DFT results

formula & symmetry & case & functional & remark & result \\
\hline
cubic Nb$_3$Zn & #223 & - & BEEF-vdW & - & volume 17.4 Å³ per atom \\
In4AlGaAs4Sb2 & P1 & - & PBEsol & without LO-TO splitting & highest zone-center phonon 332 cm⁻¹ \\
tetragonal GeIO$_2$Sb & #107 & - & r2SCAN & - & electron effective mass 0.28 electron masses \\
monoclinic BiSb$_3$SeTe$_5$ & #8 & - & HISS & - & computed smallest direct gap 0.518 eV \\
tetragonal Au$_2$LaZn$_2$ & #139 & - & WC & - & volume 20.5 Å³ per atom \\
monoclinic AgMgO$_6$Se$_2$ & #12 & -1.2% uniaxial strain parallel to [100] & PBEsol & - & density of states within about 0.2 eV of the Fermi level 0.242 states/eV per atom; energy relative to the unstrained cell 0.187 meV/atom; uniaxial stress, positive in tension -0.314 GPa \\
tetragonal LuSe$_8$V$_2$Y & #82 & - & LDA & doubtful: the cell and its end members may not have kept one structure & energy of mixing from YVSe4 and LuVSe4 in the I41/a structure 0.354 meV/atom \\
rhombohedral Al$_2$Ga$_3$N$_2$Sb$_3$ & #160 & - & r2SCAN-L & - & volume 21.6 Å³ per atom \\
trigonal Be$_5$HgS$_3$Se$_3$ & #156 & - & PET-OMat-S+D3(BJ) (machine-learned potential) & - & shear modulus (Hill average) 45.92 GPa; Young's modulus (Hill average) 115.5 GPa; elastic constant C11 139.5 GPa; elastic constant C12 43.28 GPa; elastic constant C13 42.25 GPa; elastic constant C33 182.9 GPa \\
triclinic Cs$_2$KLa$_3$SeTe$_5$ & #1 & - & r2SCAN & - & mean distance from Se to its 3 nearest neighbours 3.036 Å \\
tetragonal Pd$_8$Te & #139 & -2% uniaxial strain parallel to [001] & HSE06 & - & computed band gap 0.00 eV \\
monoclinic Pd$_3$PtSi$_4$Zn$_2$ & #5 & - & r2SCAN & - & formation energy -0.41 eV per atom \\